Computed values

| Formula | Space group | Case | Method | Remark | Result |
|---|---|---|---|---|---|
| platinum dialuminide (PtAl2) | Fm-3m | C1 fluorite lattice, compression ∥ [111], all other σ_ij = 0 | DFT (r2SCAN) | not checked against measurements; in r2SCAN an instability sets in before the peak | ideal compressive strength σ_c (first local maximum in true stress) 32.8 GPa; compressive ε_eng at σ_peak 22 %; ratio of theoretical strength to Young's modulus (σ_th/E) 0.243 |
| niobium nitride (NbN) | Fm-3m | [111] compression with full transverse and shear relaxation | RPBE | not checked against measurements; in r2SCAN the structure is unstable, or nearly so, even before it's strained; earlier instabilities weren't tested | ideal compressive strength σ_c (first local maximum in true stress) 35.7 GPa; compressive ε_eng at σ_peak 18 % |